Calculated properties

* In2AlGaP2Sb2 [Cm]: HSE06 (remark: doubtful: it includes the strain energy of another functional's geometry) mixing energy relative to InAlPSb and InGaPSb in the Cm structure -6.196 meV/atom